First-principles data

A gadolinium-for-scandium substitution in ordered Sc0.125Al0.875N (space group Cm) (ordered phase of the alloy) was studied in DFT-r2SCAN, where its unpaired electron count excluding 4f shells at charge +1 equals 1 and its unpaired electron count excluding 4f shells at charge 0 equals 0.0.